Simulation summary

Fr2ZnF5 (P4/mmm), +2% uniaxial strain along [110]; TM; V/N: 22.0 A^3/atom
TiRhCuSn (#216); r²SCAN; a: 6.268 Å; density ρ: 8.984 g/cm3; average nearest-neighbor distance ⟨d_NN⟩: 2.714 Å